Computed values

When trigonal Zr3SSe5 (P3m1, #156) is calculated with rVV10, the average volume per atom is 25.6 A^3/atom.

When hexagonal ZrN (P-62m, #189) is calculated with DFT (PBEsol), the formation energy per atom is -1.59 eV atom⁻¹. Experiment gives ZrN (Fm-3m) a formation enthalpy of -87 kcal/mol, or -1.89 eV/atom (298 K).

When BaWS4 (I41/a) is calculated with PET-MAD-S 1.6 (machine-learned potential) (remark: without LO-TO splitting), the highest-frequency Γ mode without LO–TO splitting is 483 1/cm.

When NiCu3 (Pm-3m) (on the lattice of NiPt3) is calculated with HSE12s (remark: doubtful), the electronic DOS in a window of about ±0.2 eV centered on the Fermi energy is 0.338 states/eV per atom and the spin polarization near the Fermi level is -21.82 %.

When PbZn3SeTe3 (Pmm2) (on the lattice of PbCd3SeTe3) is calculated with DFT (PBEsol), the static dielectric constant κ is 15.2.

We ran PBEsol+DMFT on hexagonal Cr2AlB (P63/mmc, #194) (uniaxial [11-20] strain of -1.6%) and found that its maximum long-time d-shell magnetic moment in the paramagnetic phase is 0.335 μ_B, its maximum equal-time d-shell moment is 1.923 μ_B and its quasiparticle mass enhancement is 1.326.

When Ba2Ta2O7 (Imma) (on the lattice of Ba2Bi2O7) is calculated with r2SCAN meta-GGA, the lowest zone-centre optic mode frequency (negative when imaginary) is -248.6 1/cm.

When trigonal Mo3TiC2Ge2 (P3m1, #156) (constrained to the Nb3TiC2Ge2 lattice) is calculated with DFT (PBEsol), the electron-phonon resistivity at 300 K is 34.8 μΩ-cm.

We ran GAM on hexagonal ZnTiO3 and found that its theoretical min. direct gap is 3.186 eV. When it is measured, the band gap is 3.1 eV.

We ran r2SCAN meta-GGA on CdZn5Te6 (P3m1) and found that its average volume per atom is 29.6 A^3/atom.

We ran DFT (PBEsol) on orthorhombic Mg3TaN3 (Cmcm, #63) and found that its lowest zone-centre optic mode frequency (negative when imaginary) is 17.67 1/cm.

When rhombohedral In3AlO6 (R3, #146) is calculated with HSE12s+SOC (remark: doubtful), the directionally averaged hole effective mass (harmonic mean) is 1.517 m₀.

We ran MACE-MPA-0 (machine-learned potential) on trigonal MgLuPt2Al2 (P-3m1, #164) and found that its elastic stiffness coefficient c44 is 30.43 GPa, its ν (Hill average) is 0.323, its aggregate compressional wave velocity V_P is 3.921 km/s, its transverse sound velocity v_t of the polycrystalline aggregate is 2.006 km/s and its Debye temperature from elastic constants is 256.7 K.

We ran r2SCAN meta-GGA on cubic ZrIrCoAl (F-43m, #216) (ε_biax = +1.2% in the (001) plane) (remark: without LO-TO splitting) and found that its highest-frequency Γ mode without LO–TO splitting is 292 1/cm.

We ran HSEsol on orthorhombic ZrMoNiSi3 (Amm2, #38) and found that its theoretical bandgap energy is 0.00 eV.

When monoclinic AuGeTe4 (C2/m, #12) is calculated with BEEF-vdW, the formation energy per atom is 0.01 eV atom⁻¹.